DFT results

Compound  Symmetry  System  Functional  Remark  Surface energy per unit area [J/m^2]  experimental value
zinc blende GaBi(110) surface  -  13.4 Å thick layer  r2SCAN meta-GGA  doubtful: it includes the strain energy of another functional's geometry  0.4  -
Nb2N3(10-10) surface  P-3m1  7.8 Å thick layer  r2SCAN meta-GGA  -  2.1  -
Cu  Fm-3m  (111) surface, 12.6 Å film  DFT-LDA  -  1.8  Cu (Fm-3m): mean surface energy = 1.65 J/m²
Ti4Al2CN  P-3m1  (11-20) surface, 7.6 Å film  PET-OMAD-S (machine-learned potential)  -  2.5  -